First-principles data

WC+SOC gives lead(II) fluoride in Fm-3m (biaxially strained by +2.4% in the (001) plane, cell otherwise fixed) (remark: doubtful) a hole mass (harmonic mean over directions) of 5.418 m_e.
GGA-PBEsol predicts that InLiH2F2 in R3m (under 4 GPa pressure) has a hole mass (harmonic mean over directions) of 0.744 m_e.
GGA-PBEsol gives a 2D form of ordered W0.5Mo0.5Se2 (+1% in-plane biaxial strain) a hole mass (harmonic mean over directions) of 0.513 m_e, an energy relative to the unstrained cell of 2.630 meV/atom and a mean in-plane stress, positive in tension of 1.421 N/m.
GGA-PBEsol gives Zn2SSe in P3m1 a hole mass (harmonic mean over directions) of 0.360 m_e.
vdW-DF2 gives Ba2SrTi3O9 in P-3m1 (-3% axial strain in the [11-20] direction) a hole mass (harmonic mean over directions) of 1.223 m_e.
r2SCAN+D4 gives orthorhombic silicon disulfide in Ibam (+2.4% biaxial strain parallel to (001)) a hole mass (harmonic mean over directions) of 1.766 m_e, an energy relative to the unstrained cell of 1.821 meV/atom and a mean in-plane stress, positive in tension of 0.441 GPa.
DFT-LDA gives YGaAlN3 in P3m1 a hole mass (harmonic mean over directions) of 1.032 m_e.
optB88-vdW predicts that rutile zinc difluoride (remark: doubtful) has a hole mass (harmonic mean over directions) of 3.021 m_e.